[r²SCAN] Al substituting for Ni at the Σ5 (310)[001] symmetric tilt grain boundary in CsCl-type NiAl, substituting on the most open Ni site, one antisite atom per 0.78 nm² (remark: not checked against measurements): energy of the segregated solute minus that of the solute on a substitutional site in bulk NiAl = -0.70 eV